First-principles data

* ferroelectric orthorhombic hafnium oxide, Zr-Y pair (Zr$_{\mathrm{Hf}}$–Y$_{\mathrm{Hf}}$), charge +1, spin 1, about C1 symmetry, nucleus: O with 2 Hf at 2.02 to 2.12 Å and 1 Y at 2.42 Å, 2.34 Å from the atom with the most spin: HSE06 hybrid DFT (remark: the electron may be partly the host's own) net p spin on the atom (in its PAW sphere) 0.316 electrons
* alpha-alumina, vacancy-Ga pair (V$_{\mathrm{O}}$–Ga$_{\mathrm{Al}}$), charge +1, spin 1/2, about C1 symmetry, nucleus: O with 3 Al at 1.84 to 1.97 Å and 1 Ga at 1.90 Å, 1.9 Å from the atom with the most spin: HSE06 hybrid DFT (remark: this charge is never the stable one) net p spin on the atom (in its PAW sphere) 0.025 electrons
* alpha-quartz silica in No. 154, Li-B pair (Li$_{\mathrm{i}}$–B$_{\mathrm{Si}}$), charge -1, spin 1/2, about C1 symmetry, nucleus: O with 2 Si at 1.60 to 1.75 Å and 1 Li at 2.09 Å, 1.75 Å from the atom with the most spin: HSE06 hybrid DFT (remark: this charge is never the stable one) net p spin on the atom (in its PAW sphere) 0.063 electrons
* wurtzite AlN in P63mc, Zn on Al's site next to Zn on Al's site, charge +1, spin 3/2, about Cs symmetry, nucleus: N with 3 Al at 1.87 to 1.91 Å and 1 Zn at 1.98 Å, 3.26 Å from the atom with the most spin, mean of 2 alike: HSE06 hybrid DFT net p spin on the atom (in its PAW sphere) 0.176 electrons
* m-zirconia, Y replacing Zr, charge +1, spin 1, about C1 symmetry, nucleus: O with 3 Zr at 2.09 to 2.40 Å and 1 O at 2.26 Å, 2.68 Å from the atom with the most spin: HSE06 hybrid DFT (remark: a lower, rearranged state exists) net p spin on the atom (in its PAW sphere) 0.466 electrons
* hafnium silicate in No. 141, Sc replacing Hf, charge 0, spin 1/2, about C1 symmetry, nucleus: O with 1 Si at 1.65 Å and 2 Hf at 2.18 to 2.27 Å, 2.45 Å from the atom with the most spin: HSE06 hybrid DFT (remark: a lower, rearranged state exists) net p spin on the atom (in its PAW sphere) 0.174 electrons
* gallium nitride, Ca-Al pair (Ca$_{\mathrm{Ga}}$–Al$_{\mathrm{Ga}}$), charge 0, spin 1/2, about C1 symmetry, nucleus: N with 3 Ga at 1.96 to 1.98 Å and 1 Ca at 2.26 Å, with the most spin: HSE06 hybrid DFT net p spin on the atom (in its PAW sphere) 0.505 electrons
* HfZrO4 in Pc, N on O's site next to Y on Hf's site, polar orthorhombic phase, Hf and Zr in alternate (001) planes, charge +3, spin 1/2, on the O site with 2 Hf and 1 Zr at a mean 2.11 Å, about C1 symmetry, nucleus: O with 2 Zr at 2.13 to 2.25 Å and 2 Hf at 2.13 to 2.34 Å, 2.53 Å from the atom with the most spin: HSE06 hybrid DFT net p spin on the atom (in its PAW sphere) 0.014 electrons
* monoclinic gallium oxide, Sn-N pair (Sn$_{\mathrm{Ga}}$–N$_{\mathrm{O}}$), charge +1, spin 1/2, on the Ga site with 6 O at a mean 2.00 Å and the O site with 3 Ga at a mean 1.87 Å, about Cs symmetry, nucleus: N with 2 Ga at 1.89 Å and 1 Sn at 2.05 Å, part of the defect and with the most spin: HSE06 hybrid DFT net p spin on the atom (in its PAW sphere) 0.572 electrons
* rutile germanium dioxide in No. 136, Zn replacing Ge, charge +1, spin 3/2, about C2h symmetry, nucleus: O with 3 Ge at 1.88 to 1.90 Å, 4.8 Å from the atom with the most spin, mean of 2 alike: HSE06 hybrid DFT net p spin on the atom (in its PAW sphere) 0.026 electrons